Simulation summary

r2SCAN meta-GGA gives a neutral O monovacancy (V_O) in BaGaIrO₆ in P312 (27-site supercell, all Δμ = 0 relative to the elemental phases) a formation energy E_f of 0.92 eV. DFT (PBEsol) gives a neutral La vacancy in MgLa2GeO6 in R-3 (30-atom cell, from the pure elements) a formation energy E_f of 12.75 eV. SOGGA predicts that a neutral Sb vacancy in Ga3As2Sb in P-4m2 (24-atom cell, from the pure elements) has a formation energy E_f of 2.40 eV. DFT (PBEsol) predicts that a neutral native Sb interstitial (Sbᵢ) in AlAs₃In₇Sb₅ in P3m1 (48-site supercell, all Δμ = 0 relative to the elemental phases) has a formation energy E_f of 1.92 eV. PET-OMat-S (machine-learned potential) predicts that a neutral P interstitial in GaAl5P3As3 in Pm (24-atom cell, from the pure elements) has a formation energy E_f of 3.12 eV. HSE06 hybrid DFT predicts that a neutral Bi monovacancy (V_Bi) (site 1 of 2) in BiPd₃ in Pmma (Bi-rich environment, 32 atoms per supercell) (remark: doubtful: it includes the strain energy of another functional's geometry) has a formation energy E_f of 2.98 eV. r2SCAN+rVV10 gives a neutral Sb monovacancy (V_Sb) in MnSb₂Sc₃Zr₃ in P-62m (27-site supercell, all Δμ = 0 relative to the elemental phases) (remark: doubtful: it includes the strain energy of another functional's geometry) a formation energy E_f of 4.00 eV. DFT-LDA predicts that a neutral Ir monovacancy (V_Ir) in IrSrTa in P4/nmm (24-site supercell, all Δμ = 0 relative to the elemental phases) (remark: doubtful: it includes the strain energy of another functional's geometry) has a formation energy E_f of 4.27 eV. r2SCAN meta-GGA predicts that a neutral Sb antisite on the Ga site (Sb_Ga) (site 2 of 2) in AlGaSb₂ in P-4m2 (48-site supercell, all Δμ = 0 relative to the elemental phases) has a formation energy E_f of 2.18 eV. r2SCAN meta-GGA gives a neutral Ga monovacancy (V_Ga) (5-fold site) in Ga₂N₈Sc₅Y in Cm (48-site supercell, all Δμ = 0 relative to the elemental phases) a formation energy E_f of 5.33 eV. r2SCAN meta-GGA predicts that a neutral As vacancy (site 2 of 4) in Ga6NAs4Sb in Cm (36-atom cell, from the pure elements) has a formation energy E_f of 1.84 eV. DFT (PBEsol) gives a neutral Al monovacancy (V_Al) (next to 6 Al, 4 Ni and 4 Pt) in Al₄Ni₂PtRu in P4mm (32-site supercell, all Δμ = 0 relative to the elemental phases) a formation energy E_f of 1.98 eV. r2SCAN meta-GGA predicts that a neutral Ta monovacancy (V_Ta) (site 2 of 2) in NbP₂Ta in C2 (36-site supercell, all Δμ = 0 relative to the elemental phases) (remark: doubtful) has a formation energy E_f of 4.57 eV. DFT-LDA gives a neutral H interstitial (Hᵢ) in BaIn₈Mg₄ in C2/m (26-site supercell, all Δμ = 0 relative to the elemental phases) (remark: doubtful: it includes the strain energy of another functional's geometry) a formation energy E_f of -0.05 eV. DFT (PBEsol) gives a neutral Hf monovacancy (V_Hf) in C₄Hf₃Zr in Pm-3m (32-site supercell, all Δμ = 0 relative to the elemental phases) (remark: doubtful: the cell's symmetry or starting geometry may have kept it from a lower structure) a formation energy E_f of 9.45 eV. r2SCAN meta-GGA predicts that a neutral O monovacancy (V_O) (site 1 of 3) in double perovskite La₂MnNiO₆ in P2₁/c (40-site supercell, all Δμ = 0 relative to the elemental phases) has a formation energy E_f of 4.17 eV.